Within GGA-PBEsol, the (010) surface of CsCNSe [Pnma] (15.9 Å film) is found to have a valence band maximum below the vacuum level of 5.14 eV.
A thin film exposing the (010) face of ordered GaP0.5As0.5 (~14 Å slab cut parallel to {11-20} of the hexagonal parent structure, with Sb occupying the outermost As sites) was studied in PBEsol+D3, where its valence band maximum below the vacuum level equals 4.71 eV.
Within DFT-LDA, the Tl2PdHgCl6(100) surface [C2/m] (10.3 Å thick) is found to have a valence band maximum below the vacuum level of 6.14 eV.
the RbGeF2Cl(010) surface [P2_1/m] (18.0 Å thick) was studied in GGA-PBEsol, where its valence band maximum below the vacuum level equals 5.66 eV.
the CsLaSTe(11-20) surface [R3m] (8.9 Å thick) was studied in HSE06 hybrid DFT, where its valence band maximum below the vacuum level equals 4.54 eV.
A 2D sheet of VPtSSe3 [Cm] (1 layer thick) was studied in rVV10 (remark: doubtful), where its valence band maximum below the vacuum level equals 5.29 eV.
A (001) slab of thallous chloride (TlCl) [Fm-3m] (19.0 Å thick) was studied in r2SCAN meta-GGA, where its valence band maximum below the vacuum level equals 5.68 eV.
Within HSE06 hybrid DFT, the (110) surface of BaScAgS2Se [Cmcm] (3.8 Å film) is found to have a valence band maximum below the vacuum level of 4.91 eV.
Within HSE06 hybrid DFT, the Ra2MgF6(100) surface [I4/mmm] (6.1 Å thick) is found to have a valence band maximum below the vacuum level of 8.88 eV.
Within r2SCAN meta-GGA, the (001) surface of CaCoF4 [I41/a] (10.9 Å film) is found to have a valence band maximum below the vacuum level of 5.81 eV.
A 2D sheet of HgVO3 [P-1] (thickness of 2 layers) was studied in N12-SX, where its valence band maximum below the vacuum level equals 8.21 eV.
Within GGA-PBEsol, a (100) slab of dimagnesium tricarbide (Mg2C3) [C2/m] (9.3 Å thick) is found to have a valence band maximum below the vacuum level of 4.13 eV.
Within HSE06 hybrid DFT, the Na2CdTiO4(100) surface [I-4] (12.7 Å thick) is found to have a valence band maximum below the vacuum level of 6.91 eV.
Within r2SCAN+SOC, the La2WN4(001) surface [Fddd] (16.4 Å thick) is found to have a valence band maximum below the vacuum level of 5.11 eV.
the Cs3IrH6(110) surface [Fm-3m] (6.3 Å thick) was studied in r2SCAN meta-GGA, where its valence band maximum below the vacuum level equals 2.78 eV.
The (110) surface of K3NbO2S2 [Fmm2] (6.9 Å film) was studied in HSE06 hybrid DFT, where its valence band maximum below the vacuum level equals 5.83 eV.
the α-caesium perrhenate(001) surface [I4_1/amd] (11.0 Å thick) was studied in r2SCAN meta-GGA, where its valence band maximum below the vacuum level equals 7.72 eV.
Within GGA-PBEsol, the (100) surface of Ge [P43212] (8.9 Å film, hydrogen-capped) is found to have a valence band maximum below the vacuum level of 4.93 eV.
A neutral S vacancy defect (next to 1 As and 2 In) in a sheet of InAsS3 (20 atoms per supercell) was studied in SCAN (remark: doubtful), where its valence band maximum below the vacuum level equals 5.69 eV.
Within GGA-PBEsol, the GaAlPAs(11-20) surface [P3m1] (3.9 Å thick) is found to have a valence band maximum below the vacuum level of 5.73 eV.
the ordered Hg0.5Zn0.5S(100) surface [Pna2_1] (10.2 Å thick) was studied in TM, where its valence band maximum below the vacuum level equals 5.78 eV.
the ordered Mg0.5Hg0.5S(010) surface [Pna2_1] (12.2 Å thick) was studied in HSE12s, where its valence band maximum below the vacuum level equals 6.80 eV.
As replacing Se in a sheet of Th2S2SeH2 (1/4 substitution) was studied in HSE06 hybrid DFT, where its valence band maximum below the vacuum level equals 7.44 eV.
Within BEEF-vdW, the Ge4C(110) surface [C2/m] (14.4 Å thick) is found to have a valence band maximum below the vacuum level of 4.55 eV.